DFT results

| compound | system | functional | remark | apparent activation energy relative to the separated reactants [eV] | reaction barrier from the adsorbed state [eV] |
|---|---|---|---|---|---|
| amorphous SiO2 with 4.1 OH/nm² | reaction [C4H11O2Si]* + Mo(CO)6 → [C4H11O2Si]Mo(CO)5* + CO at a full inhibitor layer of butyltrihydroxysilane (bound by Si(nBu)(OH)3 + H* → SiC4H11O2* + H2O; 2.8 per nm²), lateral cell area: 1.45 nm² | rev-vdW-DF2//r²SCAN+rVV10 | not checked against measurements; an unconfirmed saddle; one patch of a glass that a learned potential made; the slab has a lower form | 0.83 | 1.41 |